First-principles data

Crystal, Symmetry, Case, Method, 193 nm refractive index (RI) of the film, Film extinction coefficient at 193 nm
molybdenum rhenium silicide MoReSi₂, P6̄m2, "gap: HSE06, wavelength: 193, period: 100, width: 30, height: 150", "r2SCAN, with independent particles", 2.83, 2.61
chromium titanium vanadium oxide CrTi₂V₂O₈, P1, "gap: own, wavelength: 193, period: 100, width: 30, height: 150", "r2SCAN+U, with independent particles", 2.26, 1.09
PbBiO₂Cl, Pnma, "gap: HSE06, wavelength: 193, period: 100, width: 30, height: 150", "r2SCAN+rVV10 with the gap of HSE06, with independent particles", 2.62, 1.78
potassium gallium selenide KGaSe₂, C2/c, "gap: HSE06, wavelength: 193, period: 100, width: 30, height: 150", "r2SCAN with the gap of HSE06, with independent particles", 2.52, 1.43
silver tantalum sulfide Ag₃TaS₄, P4̄3m, "gap: HSE06, wavelength: 193, period: 100, width: 30, height: 150", "r2SCAN with the gap of HSE06, with independent particles", 1.94, 1.05